Simulation summary

With HSE06, we obtain for HgMg4Se2Te3 (R3m) a calculated band gap of 1.6 eV.
With DD-r2SCANH, we obtain for TaPb2ScO6 (P4/mcc, #124) a calculated band gap of 3.5 eV.
Calculations on ordered GaAs0.5Sb0.5 (R3m, #160) (+1% biaxial strain in the (10-10) plane) with optB88-vdW yield a calculated band gap of 0.0 eV. As measured, unstrained GaAs0.5Sb0.5 (alloy, F-43m) has a band gap of 0.81 eV.
Calculations on Cd5CaSe6 (C2/m, #12) (on the lattice of CaMg5Se6) with HSE06 yield a calculated band gap of 1.1 eV.
With HSE06, we obtain for Hf3TiO8 (R-3m) (at 8 GPa) a calculated band gap of 3.6 eV.
With PBEsol, we obtain for Mn4FeIr3 (I4/mmm) a calculated band gap of 0.0 eV.
With HSE06, we obtain for TaHfSi4C6 (Cm, #8) a calculated band gap of 0.0 eV.
Calculations on ZnPb3Te4 (P-43m, #215) with HSE06 yield a calculated band gap of 0.3 eV.
With PBEsol, we obtain for Ga3PdAgRhY3 (P-6, #174) a calculated band gap of 0.0 eV.
Calculations on Ga7P2Bi2Sb3 (R3m, #160) (at 2 GPa) with PBEsol yield a calculated band gap of 0.0 eV.
With HSEsol, we obtain for GaN (P42/mnm) a calculated band gap of 3.1 eV. Experimentally, GaN (2H, P63mc) has a band gap of 3.44 eV (direct).
With PBEsol, we obtain for CrCs3O8 (I-42m, #121) a calculated band gap of 1.6 eV.